DFT results

When VFeF6 [R-3] (+2% biaxial strain in (0001), no Poisson relaxation) is calculated with GGA-PBEsol, the average DOS within approximately ±0.2 eV of the Fermi level is 0.583 states/eV per atom, the spin polarisation of the electronic states near the Fermi level is -100 %, the maximum local spin moment is 3.768 Bohr magnetons, the strain-induced change in total energy is 0.789 meV per atom and the average in-plane normal stress (+ tensile, − compressive) is 1.160 GPa. We ran SevenNet-l3i5+D3(BJ) (machine-learned potential) on ZnPbTe2 [P-4m2] (remark: doubtful: the cell and its end members may not have kept one structure) and found that its E_mix (ref. ZnTe and PbTe, both F-43m) is 24.35 meV per atom. We ran r²SCAN on CuAu2NiIn [P3m1] and found that its average DOS within approximately ±0.2 eV of the Fermi level is 0.547 states/eV per atom, its elastic modulus C11 is 139.4 GPa, its elastic modulus C12 is 133.3 GPa, its elastic modulus C13 is 100.0 GPa, its elastic modulus C33 is 157.2 GPa and its elastic modulus C44 is 0.86 GPa. When ScNb2Pt6Ni3 [C2/m] is calculated with HSE, the average DOS within approximately ±0.4 eV of the Fermi level is 0.576 states/eV per atom and the E_mix (ref. ScPt2Ni and NbPt2Ni, both P4/mmm) is -17.85 meV per atom. When Ba3Sr2CaF6 [C2/m] is calculated with HSE, the calculated band gap is 0.00 eV. When Sc2Zr2BiSb [I4mm] (on the lattice of Sc2Ti2BiSb) is calculated with r²SCAN, the average DOS within approximately ±0.2 eV of the Fermi level is 0.877 states/eV per atom. When CsInSe [C2/m] is calculated with HSE, the calculated band gap is 1.47 eV. When Mg2Cd3S3Te2 [R3m] is calculated with GGA-PBEsol (remark: without LO-TO splitting), the highest optical phonon frequency at Γ is 362 cm⁻¹. When omega-tantalum is calculated with HSE03 (remark: without LO-TO splitting), the highest optical phonon frequency at Γ is 154 cm⁻¹. When InGeSb2 [R-3m] (fixed InSnSb2 cell) is calculated with r²SCAN, the average DOS within approximately ±0.2 eV of the Fermi level is 0.584 states/eV per atom and the average Fermi velocity is 9.119 10⁵ m/s. When Cd6ZnS7 [R3m] is calculated with GGA-PBEsol, the cell volume per atom is 23.9 Å^3/atom. We ran GGA-PBEsol on Sr2ScNbO6 [Fm-3m] and found that its G_VRH is 97.16 GPa, its E_VRH is 243.4 GPa, its elastic modulus C11 is 329.0 GPa, its elastic modulus C12 is 81.36 GPa and its elastic modulus C44 is 82.55 GPa.